DFT results

Crystal & System & Theory & Elastic constant C33 without internal-strain relaxation [GPa] \\
\hline
polar orthorhombic (Pca21) HfO$_2$ with Y on 6.25% of the cation sites and V on 6.25% of the cation sites & stress-free, one quasi-random Hf28Y2V2O64 cell, single domain, axis 1 the long one and 3 along the polarization as counted from fluorite & r2SCAN+rVV10 & 451 \\